Calculated properties

Ni5AlSeS in No. 63; SevenNet-l3i5 (machine-learned potential) (remark: doubtful: it includes the strain energy of another functional's geometry); enthalpy of mixing ΔH_mix from the I4/mmm end members Ni5AlSe2 and Ni5AlS2 1.495 meV per atom